First-principles data

an antiparallel bilayer of MoS2 in AbA BaB stacking, sites lettered from the bottom, anions in capitals
functional: rev-vdW-DF2 with spin-orbit coupling
remark: not checked against measurements
valence-band maximum (VBM) at Γ vs. vacuum above the slab: -5.733 eV
fraction of the VBM state localized on layer 1 from the bottom: 50 %
fraction of the VBM state localized on layer 2 from the bottom: 50 %
vacuum-aligned CBM at fractional position 0.53 along Γ→K (top-side vacuum reference): -4.474 eV
wavefunction weight on layer 1 from the bottom at the conduction band edge Ec: 50 %
wavefunction weight on layer 2 from the bottom at the conduction band edge Ec: 50 %

breaking of the Y-O bond in a cluster model of Y₂O₃, YCl₂(H₂O)-OY(OH)₂(H₂O), on reaction with OH⁻ in the aqueous phase, 3 more waters included explicitly, 1 mol dm⁻³ etchant, proceeds by hydrolysis
functional: r2SCAN-D4/SMD//B3LYP-D4
remark: this method missed its lab check; rough, as its top isn't a saddle; the metal has fewer neighbors than in many solids, so may react far more easily than its film; the metal may hold too few waters; ωB97M-V's barriers on metals are below measured ones; forms with a further bridge, which can be much lower, were left out
overall free-energy barrier ΔG‡ (25 °C, largest climb from the reactants or any earlier minimum): 47.8 kJ mol⁻¹
base-10 logarithm of the per-bond Eyring rate in s⁻¹ at 25 °C and an etchant concentration of 1 mol L⁻¹: 4.4

W on the Si site at the (103)[010] symmetric tilt grain boundary in C11b WSi₂, one antisite per 1.00 nm² of boundary area
functional: PBEsol
remark: not checked against measurements
Rice-Wang Δ(2γ_int) per antisite atom, negative if embrittling, with the antisite atom at its most stable site on either fracture surface: -0.60 eV

SiH₂SiH₂* → 2 SiH₂* on the Si-terminated TiSi(210) surface (b < c < a)
functional: harmonic transition-state theory on RPBE//rev-vdW-DF2
remark: the saddle has no imaginary mode on a rigid slab
log₁₀ of the forward rate constant kf (s⁻¹) at 200 °C: 4.1
log₁₀ of the forward rate constant kf (s⁻¹) at 300 °C: 5.6
log₁₀ of the forward rate constant kf (s⁻¹) at 400 °C: 6.8
log10 of the reverse reaction rate per site in s⁻¹ at unit coverages and 300 °C: 9.0

Si-I, complex formed by a N interstitial defect and a Sb substitutional, charge +1, Cs symmetry, local vibrational mode: the highest of 2
functional: r²SCAN
KE(defect N)/KE(mode): 0.77
kinetic energy fraction of the mode localized on a Si neighbor at 1.73 Å from the defect N: 0.08
kinetic energy fraction of the mode localized on a Si neighbor at 1.74 Å from the defect N: 0.08
kinetic energy fraction of the mode localized on a Si neighbor at 1.77 Å from the defect N: 0.06
displacement angle θ relative to ⟨111⟩ (defect N): 12 deg

Ir [Fm-3m], freestanding 1.78 nm (111) film, 8 layers of atoms, upper face decorated with ordered fluorine adatoms at an areal density of 7.8 nm⁻²
functional: r²SCAN
Fermi-level DOS normalized per conductor atom: 0.869 states/(eV atom)

NbSi2 [P6222]
functional: PBEsol on rescaled r2SCAN geometries
remark: not checked against measurements
area-normalised bulk conductance in the ballistic limit ([10-10] direction, 300 K): 0.349 ×10¹⁵ S/m²

Ti(CH₃CH(CH₃)O)(NH)(ad) → Ti(NH)(ad) + CH₃CH(CH₃)O(ad) on TiN(100) (N/Ti termination)
functional: r2SCAN+rVV10//rev-vdW-DF2
remark: the same calculation in rev-vdW-DF2 missed its lab check
energy barrier for the surface reaction from the adsorbed initial state: 2.28 eV

supported Ag_4 cluster on bare WC(0001), W-terminated, most stable three-dimensional or standing geometry
functional: r2SCAN+rVV10
minimum Ag–Ag distance within the cluster: 2.73 Å
min. distance to a surface tungsten atom: 2.78 Å
overall charge state of the cluster from Bader charge analysis: -0.69 e
cluster net spin magnetic moment from Hirshfeld analysis: 0.0 μ_B
binding energy of the cluster to the surface, relative to the free cluster in the same frozen geometry (positive if bound): 7.77 eV

OH/H-terminated Ge(100)-(2×1) (one of each per dimer, all OH on the same side of the dimer row), band of the antisymmetric C-H stretch of CH3 bonded to N (the 2nd highest in wavenumber of 3 such; one mode per cell) at the reacting site after the step O-H* + Hf(NEtMe)4 → O-Hf(NEtMe)3* + HNEtMe, simulation cell of 1.3 nm²
functional: r2SCAN+rVV10
remark: not checked against measurements; this method's intensities are noisy on Si and Ge, and weak ones by twofold or more; the product may have lower forms
infrared intensity per cell for polarization perpendicular to the surface: 0.2 km/mol

CdSe [P6₃mc], Mn substituting for Cd at the I2 intrinsic stacking fault on (0001), q = 0
functional: r²SCAN
m_Mn at the fault-plane nearest site: 4.53 μ_B
local magnetic moment on Mn in the bulk-like region away from the fault: 4.54 μ_B

clean Si(001)-(2×1) capped with a single atomic layer of Ge, reaction Si (second layer) + Ge (top layer) → Si (top layer) + Ge (second layer) (direct exchange between the top two layers; the two bonded atoms swap places directly, with no adatom or vacancy to help), surface supercell of 2.36 nm²
functional: rev-vdW-DF2//r2SCAN+rVV10
remark: not checked against measurements
activation barrier: 1.43 eV
activation energy of the reverse reaction: 1.06 eV
overall kinetic barrier (largest cumulative energy climb between any state and a later one): 1.45 eV

gas-phase dissociation MoCp(CO)⁺ → MoCp⁺ + CO
functional: ωB97M-V//ωB97X-D3(BJ)
remark: not checked against measurements
dissociation energy (T = 0 K): 1.43 eV

complex of MoH(O)F₃ with Al(CH₃)₂F formed when MoOF₄ and AlH(CH₃)₂ exchange ligands in the gas phase, multiplicity = 1
functional: r2SCAN-D4//ωB97X-D3(BJ)
remark: not checked against measurements
ΔH(298 K) relative to separated reactants: -179.2 kJ mol⁻¹

nitrogen substituting for oxygen in amorphous indium gallium zinc oxide (In:Ga:Zn = 3:2:1), O site, original bond lengths Ga–O 1.88 Å, Zn–O 1.98 Å, In–O 2.36 and 2.58 Å, EF at the CBM, referenced to ½N₂ and ½O₂
functional: r²SCAN
remark: a learned potential made the glass; not checked against measurements, and a related check on crystals missed; a single hole may be bound too weakly; one site in one model
formation energy of the defect in the 0 charge state: 4.41 eV

reaction cyclo[C(CH(CH3)2)CHCHC(CH3)(O)CHCH]* → cymene* + O* on Ru(10-11), cymene: p-cymene
functional: RPBE//rev-vdW-DF2
remark: not checked against measurements
reaction energy with each species adsorbed separately: -1.15 eV